Simulation summary

When the reaction Si2H6* → SiH3SiH2* + H* on Rh(111) precovered with 6.0 Cl per nm² (1.01 nm² cell) is calculated with optB88-vdW//rev-vdW-DF2 (remark: the same calculation in rev-vdW-DF2 missed its lab check on clean surfaces' barriers; a bond is so stretched that an adsorbate may be little more than its pieces; an adsorbed state may be short-lived; the saddle has no imaginary mode on a rigid slab; the saddle is mainly another motion than the bond's breaking), the activation barrier for the back reaction starting from separately adsorbed products is 2.57 eV.
When the surface reaction HCl_ad → Cl_ad + H_ad on Mo(110) in the presence of 10.7 preadsorbed O per nm² (slab area 1.12 × 10⁻¹⁴ cm² per cell) is calculated with RPBE//rev-vdW-DF2 (remark: the layer rearranges into a lower form than its reference; the layer has a lower arrangement that the search missed; the saddle is mainly another motion than the bond's breaking), the activation barrier for the back reaction starting from separately adsorbed products is 1.82 eV.
We ran rev-vdW-DF2 on the reaction SiH3Cl* → SiH3* + Cl* on Si-terminated NiSi2(111) precovered with 3.3 (EtCp) per nm² (slab area 1.54 × 10⁻¹⁴ cm² per cell) (remark: this method missed its lab check on clean surfaces' barriers; the layer rearranges into a lower form than its reference; the layer has a lower arrangement that the search missed; the barrier may be too high, as the path starts above the reactants' lowest state; the surface itself rearranges; the search may have missed a lower arrangement of the layer) and found that its activation barrier for the back reaction starting from separately adsorbed products is 1.50 eV.
We ran rev-vdW-DF2 on the reaction Si2H6* → SiH3SiH2* + H* on Ru(0001) precovered with 1.9 acac per nm² (1.59 nm² cell, acac: acetylacetonate) (remark: this method missed its lab check on clean surfaces' barriers; an adsorbate has partly split; an adsorbed state may be short-lived) and found that its activation barrier for the back reaction starting from separately adsorbed products is 0.12 eV.
When the reaction CuCl* + Al* → AlCl* + Cu* on Al-terminated θ-CuAl2(001) precovered with 15.7 Al per nm² (slab area 1.46 × 10⁻¹⁴ cm² per cell) is calculated with r2SCAN+rVV10//rev-vdW-DF2 (remark: the same calculation in rev-vdW-DF2 missed its lab check on clean surfaces' barriers; the surface itself rearranges; an adsorbed state may be short-lived; the barrier may be too low, as DFT didn't follow the whole path; only an estimate, as no saddle converged), the activation barrier for the back reaction starting from separately adsorbed products is 0.86 eV.
We ran RPBE//rev-vdW-DF2 on CH3C(O)CHC(CH2)O(ad) → CH3CCHC(CH2)O(ad) + O(ad) on Co/Si-terminated CoSi(100) precovered with 15.4 × 10¹⁴ Si atoms/cm² (slab area 1.17 × 10⁻¹⁴ cm² per cell) (remark: the surface itself rearranges; the layer rearranges into a higher form than its reference, and a lower one may exist) and found that its activation barrier for the back reaction starting from separately adsorbed products is 1.87 eV and its transition-state energy relative to that on the clean surface, both referenced to the gas phase is -0.78 eV.
We ran rev-vdW-DF2 on the reaction Ti(C6H6)2* → Ti(cyclo[CCHCHCHCHCH])(C6H6)* + H* on Si-terminated C54-TiSi2(111) precovered with 15.4 Si per nm² (slab area 1.82 × 10⁻¹⁴ cm² per cell) (remark: this method missed its lab check on clean surfaces' barriers; the surface itself rearranges; the layer rearranges into a lower form than its reference; the barrier may be too high, as the path starts above the reactants' lowest state; the layer is metastable; the barrier may be too low, as DFT didn't follow the whole path) and found that its activation barrier for the back reaction starting from separately adsorbed products is 2.03 eV.
We ran rev-vdW-DF2 on SiH4* → SiH3* + H* on F-precovered, Si-terminated tetragonal MoSi2(112) (14.5 F/nm²) (slab area 1.24 × 10⁻¹⁴ cm² per cell) (remark: this method missed its lab check on clean surfaces' barriers; the surface itself rearranges; the layer rearranges into a higher form than its reference, and a lower one may exist; an adsorbed state may be short-lived; the layer has a lower arrangement that the search missed; the barrier may be too high, as the path starts above the reactants' lowest state; the saddle has no imaginary mode on a rigid slab; may include a further rebuilding of the surface) and found that its activation barrier for the back reaction starting from separately adsorbed products is 1.01 eV.
We ran RPBE//rev-vdW-DF2 on the reaction Sc(CH3NC(CH3)NCH2)* → Sc* + CH3NC(CH3)NCH2* on Al/Sc-terminated Al3Sc(111) precovered with 12.1 N per nm² (slab area 1.16 × 10⁻¹⁴ cm² per cell) (remark: the surface itself rearranges; the layer rearranges into a higher form than its reference, and a lower one may exist; the layer has a lower arrangement that the search missed; counts from the reactant's rearranged layer; the top may be too high, as its layer is in a higher form than the reactant's; may include a further rebuilding of the surface; only an estimate, as no saddle converged) and found that its activation barrier for the back reaction starting from separately adsorbed products is 1.83 eV.
We ran RPBE//rev-vdW-DF2 on the reaction CH3* → CH2* + H* on Al-terminated RuAl(100) precovered with 5.6 CH3 per nm² (slab area 1.07 × 10⁻¹⁴ cm² per cell) and found that its activation barrier for the back reaction starting from separately adsorbed products is 0.97 eV and its transition-state energy relative to that on the clean surface, both referenced to the gas phase is 0.39 eV.
When the reaction Si2H6* → SiH3SiH2* + H* on Si-terminated CoSi2(111) precovered with 16.1 Si per nm² (1.12 nm² cell) is calculated with RPBE//rev-vdW-DF2, the activation barrier for the back reaction starting from separately adsorbed products is 1.54 eV and the saddle-point energy with respect to the gaseous reactant is 0.90 eV.
When dissociation of adsorbed C2H2 into 2 adsorbed CH on Ir(111) at a Si precoverage of 16.5 nm⁻² (slab area 1.03 × 10⁻¹⁴ cm² per cell) is calculated with optB88-vdW//rev-vdW-DF2 (remark: the same calculation in rev-vdW-DF2 missed its lab check on clean surfaces' barriers; the surface itself rearranges; the layer rearranges into a lower form than its reference; the layer has a lower arrangement that the search missed; the layer is metastable), the activation barrier for the back reaction starting from separately adsorbed products is 3.73 eV.
We ran r2SCAN+rVV10//rev-vdW-DF2 on the reaction Al(CH3)2* → Al(CH3)* + CH3* on Al/Ni-terminated NiAl(110) precovered with 6.4 CH per nm² (0.94 nm² cell) (remark: the same calculation in rev-vdW-DF2 missed its lab check on clean surfaces' barriers; the layer rearranges into a lower form than its reference; the layer has a lower arrangement that the search missed) and found that its activation barrier for the back reaction starting from separately adsorbed products is 0.49 eV.